First-principles data

At the HSE06 hybrid DFT level, a Mn(B) center in c-boron nitride (charge 0, spin 2, about D2d symmetry, nucleus: B with 4 N at 1.50 to 1.58 Å, 2.63 Å from the atom with the most spin, mean of 4 alike) (remark: the ground state is unsure) shows an e²qQ/h for ¹¹B of 0.32 MHz, a η of 0.56, a net spin within the atom's Voronoi cell of 0.015 electrons, a s contribution to the site's PAW-sphere spin magnetisation of 0.002 electrons and a N_p↑ − N_p↓ in the atom's PAW sphere of 0.003 electrons.
According to optB88-vdW on rev-vdW-DF2 geometries, an ordered monolayer of C6H6O (R-OH → RO* + H*, R = phenyl, H* on a surface anion) on bare hexagonal La2O3(0001) (remark: this kind of calculation missed its lab check; at one density or more, includes a rearrangement of the surface) has a coverage Γ of lowest E per molecule (tested at 2.99, 3.74 and 4.99) of 3.74 molecules/nm².